Relaxed structures from a DFT study of an ordered monolayer of the phosphonic acid C6H7O3P (R-PO(OH)2 → RPO3H* + ½ H2, R = phenyl) on bare Pd(111)

They can include metastable forms, forms that only their symmetry keeps from distorting, and reference structures, such as a clean host or a free molecule. Many lattices were held, and may come from another functional. Learned potentials proposed many of the starting structures, and made any amorphous part.

A slab (12 C, 12 H, 6 O, 2 P and 24 Pd atoms), relaxed in rev-vdW-DF2 with the first 12 atoms held:
56
Lattice="-8.2528 0 0 0 -4.7647 0 0 0 36" pbc="T T F"
Pd -5.502 -3.176 1
Pd -2.751 -3.176 1
Pd 0 -3.176 1
Pd -6.877 -0.794 1
Pd -4.126 -0.794 1
Pd -1.375 -0.794 1
Pd -6.877 -3.97 3.246
Pd -4.126 -3.97 3.246
Pd -1.375 -3.97 3.246
Pd -5.502 -1.588 3.246
Pd -2.751 -1.588 3.246
Pd 0 -1.588 3.246
Pd -6.877 -2.396 5.481
Pd -4.121 -2.399 5.496
Pd -1.379 -2.39 5.514
Pd -5.504 -0.011 5.499
Pd -2.747 -0.011 5.492
Pd -0.001 -0.015 5.501
Pd -5.48 -3.201 7.746
Pd -0.003 -3.18 7.746
Pd -4.125 -0.808 7.743
Pd -2.741 -3.183 7.781
Pd -6.869 -0.797 7.753
Pd -1.361 -0.809 7.783
O -5.467 -3.06 9.86
O -6.93 -0.91 9.929
O -1.356 -0.68 9.917
O -2.808 -3.309 9.963
H -7.75 -4.212 10.196
O -7.975 -3.223 10.173
H -3.624 -1.851 10.248
O -3.862 -0.865 10.277
P -6.661 -2.319 10.445
P -2.56 -4.715 10.507
H -1.06 -2.886 12.197
C -6.457 -2.248 12.227
C -2.362 -4.609 12.294
H -5.117 -3.942 12.262
H -7.773 -0.548 12.499
H -3.652 -1.534 12.716
C -1.535 -3.622 12.85
C -5.624 -3.181 12.86
C -7.122 -1.277 12.988
C -2.995 -0.771 13.136
C -1.332 -3.579 14.229
C -5.449 -3.132 14.244
C -6.945 -1.236 14.371
C -2.792 -0.719 14.515
H -4.794 -3.86 14.726
H -0.685 -2.808 14.651
C -6.107 -2.16 14.998
H -7.457 -0.468 14.953
C -1.956 -4.509 15.063
H -3.285 -1.452 15.157
H -1.794 -4.471 16.145
H -5.967 -2.121 16.082

A slab (12 C, 12 H, 6 O, 2 P and 24 Pd atoms), relaxed in rev-vdW-DF2 with the first 12 atoms held:
56
Lattice="-1.3755 7.1471 0 -5.5019 0 0 0 0 36" pbc="T T F"
Pd -5.502 1.589 1
Pd -2.751 1.589 1
Pd -4.126 3.971 1
Pd -1.375 3.971 1
Pd -5.502 6.354 1
Pd -2.751 6.354 1
Pd -4.126 0.795 3.246
Pd -1.375 0.795 3.246
Pd -5.502 3.177 3.246
Pd -2.751 3.177 3.246
Pd -4.126 5.559 3.246
Pd -1.375 5.559 3.246
Pd -5.5 0.006 5.503
Pd -4.122 2.375 5.513
Pd -1.371 2.372 5.515
Pd -5.51 4.763 5.487
Pd -2.761 4.755 5.499
Pd -4.128 7.145 5.487
Pd -2.732 6.316 7.715
Pd -5.504 1.559 7.815
Pd -2.763 1.577 7.782
Pd -4.13 3.956 7.761
Pd -1.382 3.956 7.757
Pd -5.506 6.341 7.752
O -2.659 6.376 9.766
O -4.407 4.008 9.925
O -2.672 1.458 10.008
O -5.379 1.609 10
H -2.038 2.854 10.241
H -4.917 5.38 10.165
O -5.163 6.387 10.221
O -1.384 3.644 10.302
P -2.403 0.015 10.448
P -5.421 3.023 10.538
H -1.453 6.226 11.86
H -3.166 3.961 12.123
C -3.419 7.048 12.205
C -5.153 3.125 12.316
C -2.182 6.528 12.617
H -3.958 0.691 12.835
H -1.611 2.37 12.835
C -3.942 3.625 12.815
C -2.996 0.288 13.157
C -0.658 2.738 13.211
C -1.908 6.401 13.979
C -3.742 3.705 14.193
H -6.456 5.974 14.298
C -2.709 0.165 14.517
C -5.952 2.825 14.587
H -2.799 4.092 14.572
C -2.853 6.799 14.928
C -4.739 3.304 15.081
H -3.452 0.479 15.255
H -1.24 2.509 15.271
H -2.632 6.698 15.995
H -4.574 3.373 16.16

A slab (12 C, 12 H, 6 O, 2 P and 28 Pd atoms), relaxed in rev-vdW-DF2 with the first 14 atoms held:
60
Lattice="-9.6282 2.3824 0 0 -4.7647 0 0 0 36" pbc="T T F"
Pd -5.502 -3.176 1
Pd -2.751 -3.176 1
Pd 0 -3.176 1
Pd -6.877 -0.794 1
Pd -4.126 -0.794 1
Pd -1.375 -0.794 1
Pd -8.253 1.589 1
Pd -1.375 -3.97 3.246
Pd -8.253 -1.588 3.246
Pd -5.502 -1.588 3.246
Pd -2.751 -1.588 3.246
Pd 0 -1.588 3.246
Pd -6.877 0.795 3.246
Pd -4.126 0.795 3.246
Pd -6.87 -2.393 5.509
Pd -4.119 -2.39 5.522
Pd -1.373 -2.38 5.479
Pd -8.234 -0.011 5.478
Pd -5.481 -0.017 5.516
Pd -2.751 0.009 5.521
Pd -9.618 2.371 5.479
Pd -9.615 -0.798 7.715
Pd -1.345 -0.785 7.747
Pd -8.268 1.577 7.749
Pd -5.47 -3.196 7.773
Pd -2.707 -3.176 7.795
Pd -6.868 -0.827 7.759
Pd -4.111 -0.795 7.817
O -8.467 1.3 9.846
O -4.073 -0.973 9.949
O -6.893 -0.766 9.937
O -2.371 -2.922 9.972
O -5.947 -3.199 10.224
H -6.189 -2.211 10.241
H -1.873 0.43 10.321
O -1.582 -0.552 10.377
P -7.244 0.629 10.459
P -2.798 -1.563 10.553
H -4.429 -3.402 12.093
C -7.492 0.519 12.232
H -9.012 2.05 12.235
C -3.042 -1.755 12.326
H -6.013 -1.042 12.52
C -3.928 -2.737 12.801
C -8.433 1.356 12.849
H -1.713 -0.138 12.867
C -6.747 -0.389 12.999
C -2.394 -0.907 13.235
C -4.164 -2.857 14.17
C -8.618 1.286 14.23
C -6.949 -0.461 14.377
H -4.855 1.144 14.53
C -2.629 -1.038 14.605
H -9.341 1.947 14.713
H -6.377 -1.182 14.966
C -7.882 0.377 14.994
C -3.514 -2.01 15.073
H -2.132 -0.364 15.306
H -3.702 -2.107 16.146
H -8.038 0.32 16.074

A slab (12 C, 12 H, 6 O, 2 P and 28 Pd atoms), relaxed in rev-vdW-DF2 with the first 14 atoms held:
60
Lattice="-9.6282 2.3824 0 0 -4.7647 0 0 0 36" pbc="T T F"
Pd -5.502 -3.176 1
Pd -2.751 -3.176 1
Pd 0 -3.176 1
Pd -6.877 -0.794 1
Pd -4.126 -0.794 1
Pd -1.375 -0.794 1
Pd -8.253 1.589 1
Pd -1.375 -3.97 3.246
Pd -8.253 -1.588 3.246
Pd -5.502 -1.588 3.246
Pd -2.751 -1.588 3.246
Pd 0 -1.588 3.246
Pd -6.877 0.795 3.246
Pd -4.126 0.795 3.246
Pd -6.878 -2.379 5.5
Pd -4.108 -2.394 5.474
Pd -1.365 -2.389 5.538
Pd -8.241 -0.003 5.499
Pd -5.49 -0.013 5.472
Pd -2.735 -0.008 5.491
Pd -9.625 2.372 5.526
Pd -5.47 -3.197 7.707
Pd -4.105 -0.832 7.724
Pd -2.73 -3.184 7.771
Pd -9.6 -0.786 7.78
Pd -6.82 -0.809 7.778
Pd -1.341 -0.801 7.816
Pd -8.213 1.597 7.774
O -2.984 -3.322 9.855
O -1.571 -0.733 9.931
O -6.602 -0.45 10.035
O -8.24 1.552 9.977
O -4.092 -0.858 10.155
O -9.116 -0.805 10.25
H -8.844 -1.793 10.26
H -5.037 -0.493 10.257
P -2.791 0.041 10.43
P -7.891 0.185 10.56
H -1.291 -2.889 12.044
C -2.655 0.205 12.213
C -7.791 0.341 12.346
H -6.314 -1.225 12.544
H -9.282 1.915 12.46
C -1.811 -3.563 12.731
H -3.967 -1.449 12.677
C -8.594 1.275 13.02
C -3.338 -0.654 13.085
C -6.922 -0.486 13.072
C -1.655 -3.435 14.11
C -8.512 1.386 14.407
H -0.998 -2.658 14.507
C -3.189 -0.509 14.465
C -6.849 -0.371 14.46
H -9.13 2.125 14.922
H -6.176 -1.024 15.021
C -2.349 0.481 14.978
H -3.712 -1.19 15.141
C -7.639 0.567 15.127
H -2.23 -4.176 16.06
H -7.574 0.659 16.215

A slab (12 C, 12 H, 6 O, 2 P and 28 Pd atoms), relaxed in rev-vdW-DF2 with the first 14 atoms held:
60
Lattice="-9.6282 2.3824 0 0 -4.7647 0 0 0 36" pbc="T T F"
Pd -5.502 -3.176 1
Pd -2.751 -3.176 1
Pd 0 -3.176 1
Pd -6.877 -0.794 1
Pd -4.126 -0.794 1
Pd -1.375 -0.794 1
Pd -8.253 1.589 1
Pd -1.375 -3.97 3.246
Pd -8.253 -1.588 3.246
Pd -5.502 -1.588 3.246
Pd -2.751 -1.588 3.246
Pd 0 -1.588 3.246
Pd -6.877 0.795 3.246
Pd -4.126 0.795 3.246
Pd -6.877 -2.387 5.494
Pd -4.128 -2.402 5.492
Pd -1.377 -2.385 5.503
Pd -8.248 0.002 5.506
Pd -5.501 -0.011 5.484
Pd -2.734 0.001 5.51
Pd -9.626 2.368 5.514
Pd -9.625 -0.797 7.749
Pd -4.128 -0.819 7.713
Pd -5.481 -3.198 7.752
Pd -2.743 -3.195 7.787
Pd -6.884 -0.802 7.759
Pd -1.358 -0.794 7.804
Pd -8.267 1.588 7.789
O -5.587 -3.37 9.873
O -1.318 -0.953 9.926
O -8.192 1.714 9.907
O -2.849 -3.04 9.962
O -6.667 -1.104 10.32
H -5.729 -0.784 10.411
H -3.533 0.27 10.366
P -6.827 -2.707 10.479
O -3.795 -0.706 10.501
P -2.5 -1.673 10.558
H -0.734 -3.518 11.871
C -6.813 1.686 12.236
H -4.655 -3.103 12.341
C -2.181 -1.957 12.302
H -8.962 1.587 12.41
C -1.256 -2.956 12.654
C -5.586 -3.217 12.9
C -8.01 1.518 12.944
H -3.58 -0.475 13.023
C -2.85 -1.237 13.3
C -1.021 -3.232 14
H -0.298 -4.001 14.275
C -7.97 1.229 14.309
C -5.553 1.259 14.263
C -2.609 -1.521 14.646
H -4.592 -3.603 14.773
H -8.902 1.084 14.858
C -1.7 -2.521 14.995
C -6.747 1.101 14.97
H -3.142 -0.963 15.42
H -1.516 -2.749 16.048
H -6.725 0.869 16.038

A slab (12 C, 12 H, 6 O, 2 P and 32 Pd atoms), relaxed in rev-vdW-DF2 with the first 16 atoms held:
64
Lattice="-6.8773 -2.3824 0 1.3755 -7.1471 0 0 0 36" pbc="T T F"
Pd -5.502 -7.941 1
Pd -2.751 -7.941 1
Pd -4.126 -5.558 1
Pd -1.375 -5.558 1
Pd -5.502 -3.176 1
Pd -2.751 -3.176 1
Pd 0 -3.176 1
Pd -1.375 -0.794 1
Pd -4.126 -8.735 3.246
Pd -5.502 -6.353 3.246
Pd -2.751 -6.353 3.246
Pd 0 -6.353 3.246
Pd -4.126 -3.97 3.246
Pd -1.375 -3.97 3.246
Pd -2.751 -1.588 3.246
Pd 0 -1.588 3.246
Pd -4.136 -7.15 5.482
Pd -1.383 -7.148 5.491
Pd -5.51 -4.763 5.492
Pd -2.744 -4.761 5.532
Pd -0.013 -4.777 5.498
Pd -6.87 -2.38 5.536
Pd -4.14 -2.395 5.5
Pd -1.385 -2.383 5.483
Pd -2.761 -7.976 7.734
Pd -4.137 -5.604 7.74
Pd -0.01 -3.209 7.731
Pd -1.383 -0.839 7.747
Pd -5.506 -7.974 7.772
Pd -1.404 -5.616 7.815
Pd -5.523 -3.231 7.83
Pd -2.751 -3.211 7.775
O -5.692 -7.444 9.797
O -2.898 -2.67 9.796
O -1.333 -5.71 9.974
O -5.419 -3.293 9.998
P 0.078 -5.751 10.609
H -2.721 -5.139 10.634
P -4.006 -3.33 10.633
H 0.022 -0.382 10.613
O 0.464 -7.259 10.91
O -3.624 -4.828 10.983
H -3.544 -7.813 11.141
H -0.003 -2.949 11.136
C -3.246 -8.246 12.101
C -0.063 -3.46 12.102
C -0.041 -4.865 12.161
C -4.134 -2.417 12.17
H -3.76 -6.472 13.201
H -0.149 -1.628 13.232
C -3.368 -7.49 13.265
C -0.14 -2.72 13.28
H -0.117 -6.613 13.433
C -0.123 -5.521 13.396
H -3.363 -3.983 13.447
C -3.757 -2.965 13.402
C -3.002 -8.043 14.497
C -0.204 -3.375 14.514
C -0.205 -4.771 14.571
C -3.882 -2.2 14.564
H -3.109 -7.452 15.41
H -0.257 -2.792 15.437
H -0.261 -5.281 15.536
H -3.59 -2.628 15.527

A slab (12 C, 12 H, 6 O, 2 P and 32 Pd atoms), relaxed in rev-vdW-DF2 with the first 16 atoms held:
64
Lattice="-11.0037 0 0 0 -4.7647 0 0 0 36" pbc="T T F"
Pd -8.253 -3.176 1
Pd -5.502 -3.176 1
Pd -2.751 -3.176 1
Pd 0 -3.176 1
Pd -9.628 -0.794 1
Pd -6.877 -0.794 1
Pd -4.126 -0.794 1
Pd -1.375 -0.794 1
Pd -9.628 -3.97 3.246
Pd -6.877 -3.97 3.246
Pd -4.126 -3.97 3.246
Pd -1.375 -3.97 3.246
Pd -8.252 -1.588 3.246
Pd -5.502 -1.588 3.246
Pd -2.751 -1.588 3.246
Pd 0 -1.588 3.246
Pd -9.617 -2.404 5.474
Pd -4.124 -2.404 5.507
Pd -1.374 -2.404 5.464
Pd -10.998 -0.03 5.465
Pd -8.242 -0.021 5.499
Pd -5.501 -0.028 5.529
Pd -2.759 -0.011 5.512
Pd -6.877 -2.398 5.552
Pd -10.985 -3.231 7.704
Pd -1.337 -0.858 7.726
Pd -9.646 -0.846 7.736
Pd -2.682 -3.253 7.765
Pd -8.249 -3.21 7.775
Pd -5.477 -3.21 7.785
Pd -6.86 -0.829 7.841
Pd -4.103 -0.835 7.788
O -2.322 -2.892 9.845
O -8.685 -3.393 9.911
O -4.002 -0.902 9.949
O -6.982 -0.583 9.986
H -9.217 -1.968 10.27
O -9.508 -0.986 10.297
H -4.532 -4.219 10.373
P -8.277 -4.747 10.524
O -4.792 -3.236 10.46
P -3.533 -2.249 10.521
H -6.45 -3.166 12.083
H -1.317 -3.162 12.168
C -3.121 -1.971 12.248
C -8.147 -4.498 12.298
H -4.855 -0.717 12.616
C -7.137 -3.648 12.784
C -1.959 -2.537 12.795
H -9.832 -0.995 12.81
C -3.951 -1.165 13.043
C -9.041 -0.344 13.19
C -1.631 -2.29 14.13
C -7.019 -3.427 14.156
C -3.614 -0.919 14.374
H -6.236 -2.761 14.529
H -0.726 -2.736 14.553
C -8.916 -0.113 14.562
C -2.455 -1.482 14.917
C -7.906 -4.043 15.045
H -4.254 -0.275 14.983
H -9.611 -0.595 15.255
H -2.19 -1.282 15.958
H -7.811 -3.867 16.12

A slab (12 C, 12 H, 6 O, 2 P and 32 Pd atoms), relaxed in rev-vdW-DF2 with the first 16 atoms held:
64
Lattice="-11.0037 0 0 0 -4.7647 0 0 0 36" pbc="T T F"
Pd -8.253 -3.176 1
Pd -5.502 -3.176 1
Pd -2.751 -3.176 1
Pd 0 -3.176 1
Pd -9.628 -0.794 1
Pd -6.877 -0.794 1
Pd -4.126 -0.794 1
Pd -1.375 -0.794 1
Pd -9.628 -3.97 3.246
Pd -6.877 -3.97 3.246
Pd -4.126 -3.97 3.246
Pd -1.375 -3.97 3.246
Pd -8.252 -1.588 3.246
Pd -5.502 -1.588 3.246
Pd -2.751 -1.588 3.246
Pd 0 -1.588 3.246
Pd -9.637 -2.395 5.52
Pd -6.873 -2.41 5.471
Pd -4.119 -2.4 5.498
Pd -1.368 -2.415 5.518
Pd -10.999 -0.021 5.509
Pd -8.251 -0.021 5.47
Pd -5.493 -0.019 5.481
Pd -2.752 -0.017 5.536
Pd -8.217 -3.235 7.733
Pd -5.522 -3.218 7.75
Pd -6.864 -0.841 7.714
Pd -10.981 -3.226 7.812
Pd -2.732 -3.222 7.801
Pd -9.571 -0.869 7.773
Pd -4.131 -0.823 7.777
Pd -1.353 -0.838 7.757
O -9.215 -0.547 9.835
O -2.781 -2.946 9.901
O -4.476 -0.961 9.947
O -10.875 -3.323 9.97
H -5.002 -4.28 10.322
O -5.287 -3.3 10.359
P -4.024 -2.314 10.518
H -0.381 -1.85 10.51
P -10.382 -4.648 10.58
O -0.608 -0.881 10.712
H -8.281 -2.912 11.489
C -9.797 -4.279 12.237
H -2.02 -3.441 12.28
C -3.715 -2.099 12.274
C -8.715 -3.39 12.373
H -5.35 -0.699 12.559
C -2.646 -2.776 12.881
C -4.525 -1.239 13.033
H -0.188 -0.818 13.254
C -10.356 -0.123 13.368
C -8.195 -3.124 13.639
H -7.354 -2.433 13.745
C -2.39 -2.588 14.24
C -4.263 -1.057 14.391
C -9.83 -4.612 14.633
H -1.555 -3.116 14.708
C -8.752 -3.735 14.768
C -3.196 -1.731 14.994
H -4.885 -0.374 14.975
H -10.26 -0.331 15.514
H -8.34 -3.524 15.758
H -2.99 -1.581 16.057

A slab (12 C, 12 H, 6 O, 2 P and 32 Pd atoms), relaxed in rev-vdW-DF2 with the first 16 atoms held:
64
Lattice="-11.0037 0 0 0 -4.7647 0 0 0 36" pbc="T T F"
Pd -8.253 -3.176 1
Pd -5.502 -3.176 1
Pd -2.751 -3.176 1
Pd 0 -3.176 1
Pd -9.628 -0.794 1
Pd -6.877 -0.794 1
Pd -4.126 -0.794 1
Pd -1.375 -0.794 1
Pd -9.628 -3.97 3.246
Pd -6.877 -3.97 3.246
Pd -4.126 -3.97 3.246
Pd -1.375 -3.97 3.246
Pd -8.252 -1.588 3.246
Pd -5.502 -1.588 3.246
Pd -2.751 -1.588 3.246
Pd 0 -1.588 3.246
Pd -9.637 -2.392 5.53
Pd -6.876 -2.407 5.485
Pd -4.134 -2.403 5.5
Pd -1.373 -2.412 5.485
Pd -10.994 -0.022 5.5
Pd -8.251 -0.025 5.484
Pd -5.492 -0.008 5.531
Pd -2.751 -0.029 5.484
Pd -8.245 -3.235 7.74
Pd -2.746 -3.215 7.733
Pd -6.883 -0.853 7.741
Pd -1.377 -0.834 7.732
Pd -5.534 -3.241 7.814
Pd -0.009 -3.219 7.775
Pd -9.594 -0.86 7.81
Pd -4.116 -0.835 7.773
O -0.135 -3.346 9.904
O -5.699 -2.897 9.927
O -3.974 -0.955 9.902
O -9.416 -0.524 9.918
H -3.493 -4.27 10.402
H -0.612 -1.893 10.416
O -3.227 -3.296 10.542
P -10.66 -4.662 10.555
P -4.447 -2.274 10.552
O -0.874 -0.921 10.568
H -8.675 -2.91 11.665
H -6.412 -0.523 11.703
C -10.3 -4.227 12.257
C -4.781 -1.848 12.262
C -9.261 -3.31 12.499
C -5.815 -0.931 12.526
H -3.197 -3.061 13.097
H -0.869 -0.668 13.123
C -0.059 -4.725 13.322
C -4.004 -2.355 13.313
C -8.992 -2.901 13.805
C -6.066 -0.533 13.839
H -6.862 -4.578 14.042
H -8.193 -2.181 13.991
C -10.783 -4.313 14.626
C -4.266 -1.954 14.624
C -9.751 -3.404 14.867
C -5.294 -1.046 14.887
H -3.662 -2.354 15.443
H -0.372 -4.707 15.456
H -9.537 -3.077 15.888
H -5.496 -0.73 15.914
